compound & functional & remark & work of interfacial separation [J/m²] \\
\hline
Y₃Ge₄(001) on top of InPO₄(011) & r2SCAN+rVV10 & this method failed a lab check: work of separation & 1.75 \\
Fm-3m La(111) on F-43m SiGe(110) & r2SCAN+rVV10 & this method failed a lab check: work of separation & 2.77 \\